At the LDA on r2SCAN+rVV10 geometries level, a Pb-site vacancy defect within a 180° ferroelectric domain wall lying in the (100) plane of tetragonal PbTiO3 (with a and b clamped to SrTiO3, charge -2, defect at (0, 0, 0) of the non-polar parent's cell, one defect per 65 Å² of wall, wall moving held flat) (remark: not checked against measurements; uncorrected for its images' field, which can attract the wall; may not be converged with the cell's length) shows a barrier for the wall to step through the defect (easier direction) of 0.273 eV, a barrier for the wall to step through the defect (harder direction) of 0.401 eV, a highest overall climb for the wall to pass the defect (easier direction) of 0.557 eV and a highest overall climb for the wall to pass the defect (harder direction) of 0.558 eV.
According to LDA on r2SCAN+rVV10 geometries, a proton bound to N at the 180° domain wall on (11-20) in wurtzite AlN (the armchair inversion boundary, charge +1, one defect per 107 Å² of wall, wall moving held flat) (remark: not checked against measurements; the defect partly reverses its neighbours; uncorrected for its images' field, which can attract the wall) has a barrier for the wall to step through the defect (easier direction) of 2.217 eV, a barrier for the wall to step through the defect (harder direction) of 2.217 eV, a highest overall climb for the wall to pass the defect (easier direction) of 2.463 eV and a highest overall climb for the wall to pass the defect (harder direction) of 2.464 eV.